Within GGA-PBE, Co₆GeSi₅ (space group Pmm2, #25) is found to have a DOS within ~0.4 eV of EF of 0.698 states/eV per atom, a spin polarization near the Fermi level of -4.99 % and a maximum site-projected spin moment of 0.402 Bohr magnetons.